Crystal & Symmetry & System & Method & Remark & Result \\
\hline
Ba4InNbO8 & Cmmm & holes & r2SCAN+SOC & - & S (900 K, doping 1e+18 cm⁻³) 862 μV K⁻¹; S (900 K, doping 1e+19 cm⁻³) 663 μV K⁻¹; S (900 K, doping 1e+20 cm⁻³) 466 μV K⁻¹; S (900 K, doping 1e+21 cm⁻³) 272 μV K⁻¹ \\
α-titanium nitride iodide & #59 & n-type carriers & HSE06+SOC & - & S (900 K, doping 1e+18 cm⁻³) -41 μV K⁻¹; S (900 K, doping 1e+19 cm⁻³) -275 μV K⁻¹; S (900 K, doping 1e+20 cm⁻³) -158 μV K⁻¹ \\
BiSb$_{3}$Te$_{6}$ & #8 & n-type carriers & HSE06+SOC & - & S (900 K, doping 1e+18 cm⁻³) 26 μV K⁻¹; S (900 K, doping 1e+19 cm⁻³) -14 μV K⁻¹; S (900 K, doping 1e+20 cm⁻³) -116 μV K⁻¹ \\
Sr2CaBN3 & P4/mmm & holes & r2SCAN+SOC & - & S (900 K, doping 1e+18 cm⁻³) 696 μV K⁻¹; S (900 K, doping 1e+19 cm⁻³) 505 μV K⁻¹; S (900 K, doping 1e+20 cm⁻³) 307 μV K⁻¹; S (900 K, doping 1e+21 cm⁻³) 118 μV K⁻¹ \\
h-boron nitride & - & p-type carriers & HSE06+SOC & - & S (900 K, doping 1e+18 cm⁻³) 800 μV K⁻¹; S (900 K, doping 1e+19 cm⁻³) 601 μV K⁻¹; S (900 K, doping 1e+20 cm⁻³) 403 μV K⁻¹; S (900 K, doping 1e+21 cm⁻³) 205 μV K⁻¹ \\
PtOF2 & Pca21 & electrons & HSE06+SOC & - & S (900 K, doping 1e+18 cm⁻³) -725 μV K⁻¹; S (900 K, doping 1e+19 cm⁻³) -527 μV K⁻¹; S (900 K, doping 1e+20 cm⁻³) -331 μV K⁻¹; S (900 K, doping 1e+21 cm⁻³) -157 μV K⁻¹ \\
CsRb2PdF5 & P4/mbm & electrons & HSE06+SOC & The electrons are so heavy that they may hop rather than move in bands, which the calculation assumes & S (900 K, doping 1e+18 cm⁻³) -801 μV K⁻¹; S (900 K, doping 1e+19 cm⁻³) -602 μV K⁻¹; S (900 K, doping 1e+20 cm⁻³) -403 μV K⁻¹; S (900 K, doping 1e+21 cm⁻³) -197 μV K⁻¹ \\
SrCaLaSbO6 & Pc & electrons & HSE06+SOC & - & S (900 K, doping 1e+18 cm⁻³) -558 μV K⁻¹; S (900 K, doping 1e+19 cm⁻³) -362 μV K⁻¹; S (900 K, doping 1e+20 cm⁻³) -180 μV K⁻¹; S (900 K, doping 1e+21 cm⁻³) -78 μV K⁻¹ \\